HSE run on PbCdSe2 (Pmc21) finished: theoretical minimum direct energy gap = 2.418 eV
evGW0@r²SCAN run on BaZnS2 (R-3m) finished: theoretical minimum direct energy gap = 5.319 eV
B3LYP run on Al3As2Sb (P3m1), at 2 GPa finished: theoretical minimum direct energy gap = 1.710 eV
HSE run on Al2GaNP2 (P3m1), +1% biaxial strain in the (0001) plane (remark: doubtful: the cell may not be fully relaxed) finished: theoretical minimum direct energy gap = 0.903 eV
mBJ run on ordered Sc0.4In0.2Al0.4N (R-3m), at 12 GPa finished: theoretical minimum direct energy gap = 2.510 eV
BEEF-vdW run on Sn2Se5 (C2/m) finished: theoretical minimum direct energy gap = 0.822 eV
optB88-vdW run on Sc2PbGeO6 (R3) finished: theoretical minimum direct energy gap = 2.438 eV
HSE run on spinel cadmium aluminate, +3% shear strain between [110] and [001] finished: theoretical minimum direct energy gap = 4.342 eV